Q: What does PBEsol give for SrScGa (P4/nmm) (on the lattice of SrScSn)?
A: The density of states within about 0.2 eV of the Fermi energy is 0.756 states/eV per atom, the free-carrier plasma energy averaged over all directions is 1.788 eV, the ħω_p,ab is 1.837 eV, the ħω_p,c is 1.687 eV, the orientationally averaged ρλ figure of merit is 42.60 10⁻¹⁶ Ω m² and the in-plane ρλ product is 37.03 10⁻¹⁶ Ω m².

Q: What does r²SCAN give for VMo2W3 (P4/mmm) (on the lattice of VNb2W3)?
A: The density of states within about 0.2 eV of the Fermi energy is 0.460 states/eV per atom.

Task: estimate the r²SCAN result for Hf2CP (P63/mmc).
Answer: density of states within about 0.2 eV of the Fermi energy 0.365 states/eV per atom

Q: What does HISS give for Pd5SnAs (P4/mmm)?
A: The density of states within about 0.2 eV of the Fermi energy is 0.372 states/eV per atom.

Task: estimate the rSCAN result for LaAuZn2Si (Imm2).
Answer: density of states within about 0.2 eV of the Fermi energy 0.335 states/eV per atom

Q: What does r²SCAN give for HfTaGaC (P-3m1) (+1% biaxial strain in the (11-20) plane, other dimensions held)?
A: The density of states within about 0.2 eV of the Fermi energy is 0.279 states/eV per atom, the energy difference ΔE with respect to the unstrained lattice is 3.844 meV per atom and the ⟨σ∥⟩ (tension positive) is 4.041 GPa.

Task: estimate the LDA (VWN) result for PdIn2SnBi (P3m1) (on the lattice of CuIn2SnBi).
Answer: density of states within about 0.2 eV of the Fermi energy 0.454 states/eV per atom

Task: estimate the vdW-DF-cx result for VFe4Pd (F-43m) (on the lattice of NbFe4Pd) (remark: doubtful).
Answer: density of states within about 0.2 eV of the Fermi energy 1.040 states/eV per atom, DOS spin polarization near EF -20.21 % and largest single-site spin moment (m_max) 2.153 μ_B

Q: What does PBEsol give for Cu4SnSb (P4/mmm)?
A: The density of states within about 0.2 eV of the Fermi energy is 0.330 states/eV per atom.

Q: What does HSE06 give for BaSrAuGe (R3m) (on the lattice of BaSrCuGe)?
A: The density of states within about 0.2 eV of the Fermi energy is 0.586 states/eV per atom and the average Fermi velocity is 3.887 10⁵ m/s.

Q: What does HISS give for Ga4AlN2As3 (R3m)?
A: The density of states within about 0.2 eV of the Fermi energy is 0.045 states/eV per atom.

Q: What does r²SCAN give for PtPd2Au (P4/mmm)?
A: The density of states within about 0.2 eV of the Fermi energy is 1.124 states/eV per atom, the average Fermi velocity is 3.468 10⁵ m/s, the free-carrier plasma energy averaged over all directions is 6.668 eV, the ħω_p,ab is 6.691 eV, the ħω_p,c is 6.622 eV and the orientationally averaged ρλ figure of merit is 6.501 10⁻¹⁶ Ω m².

Q: What does HSE06 give for BaRhGa3 (I4mm)?
A: The density of states within about 0.2 eV of the Fermi energy is 0.506 states/eV per atom.

Q: What does LAK give for MgScCu4 (F-43m) (-1% uniaxial strain along [111])?
A: The density of states within about 0.2 eV of the Fermi energy is 0.481 states/eV per atom.

Q: What does HSE06 give for V2AlC MAX phase (-1.5% biaxial strain in the (10-10) plane)?
A: The density of states within about 0.2 eV of the Fermi energy is 0.419 states/eV per atom, the energy difference ΔE with respect to the unstrained lattice is 7.091 meV per atom and the ⟨σ∥⟩ (tension positive) is -6.576 GPa.

Q: What does rev-vdW-DF2 give for D022-TiGa3 (I4/mmm)?
A: The density of states within about 0.2 eV of the Fermi energy is 0.359 states/eV per atom and the average Fermi velocity is 5.553 10⁵ m/s.

Task: estimate the PBEsol result for Na3O4F (I4/mmm).
Answer: density of states within about 0.2 eV of the Fermi energy 0.810 states/eV per atom, modulus of rigidity (Hill average) 16.46 GPa, Young's modulus (Voigt–Reuss–Hill average) 43.50 GPa, c11 69.04 GPa, c12 33.71 GPa and c13 23.55 GPa

Q: What does PBEsol give for ZrNbWPd (Immm)?
A: The density of states within about 0.2 eV of the Fermi energy is 0.765 states/eV per atom.

Task: estimate the HSE06 result for BaCuGe3 (I4mm) (on the lattice of BaAuGe3).
Answer: density of states within about 0.2 eV of the Fermi energy 0.209 states/eV per atom

Task: estimate the r²SCAN result for rock-salt VC.
Answer: density of states within about 0.2 eV of the Fermi energy 0.541 states/eV per atom and average Fermi velocity 4.873 10⁵ m/s

Task: estimate the PBEsol result for ZnZrIrNi (F-43m).
Answer: density of states within about 0.2 eV of the Fermi energy 0.629 states/eV per atom, average Fermi velocity 4.347 10⁵ m/s, c11 175.5 GPa, c12 195.8 GPa and c44 72.78 GPa

Q: What does BLYP give for YRu2Cu2C (P4/mmm) (on the lattice of YRu2Zn2C)?
A: The density of states within about 0.2 eV of the Fermi energy is 0.787 states/eV per atom.

Q: What does r²SCAN give for TaTi2CN2 (Cm)?
A: The density of states within about 0.2 eV of the Fermi energy is 0.505 states/eV per atom, the DOS spin polarization near EF is 42.44 %, the largest single-site spin moment (m_max) is 0.492 μ_B, the free-carrier plasma energy averaged over all directions is 3.513 eV and the orientationally averaged ρλ figure of merit is 13.08 10⁻¹⁶ Ω m².

Task: estimate the r²SCAN result for NbC (Cmcm).
Answer: density of states within about 0.2 eV of the Fermi energy 0.346 states/eV per atom and average Fermi velocity 5.756 10⁵ m/s